Simulation summary

Crystal & Space group & System & Theory & Result \\
\hline
RbTlI2O6 & Pm & - & MS0 & hole mass (harmonic mean over directions) 0.799 m_e \\
Al2InGa2As5 & Cm & - & PBEsol+D3(BJ) & hole mass (harmonic mean over directions) 0.153 m_e \\
MgCdSSe & P3m1 & at 3 GPa & AM05 & hole mass (harmonic mean over directions) 0.455 m_e \\
Cl2 I4 Sn1 Zr1 & P$\bar{1}$, #2 & - & GGA-PBEsol & hole mass (harmonic mean over directions) 0.618 m_e; shear modulus (Hill average) 8.22 GPa; Young's modulus (Hill average) 20.48 GPa; highest zone-centre vibration of the computed cell 267.4 cm⁻¹; energy of mixing from SnZrCl6 and SnZrI6 in the R-3 structure 18.39 meV/atom; Poisson's ratio (Hill average) 0.246 \\